Computed values

YLuO$_{2}$H$_{2}$ (P-4m2) (using the LaYO$_{2}$H$_{2}$ cell parameters) was studied in DFT (PBEsol) (remark: without LO-TO splitting), where its maximum zone-center phonon frequency (no LO-TO splitting) equals 1009 cm-1.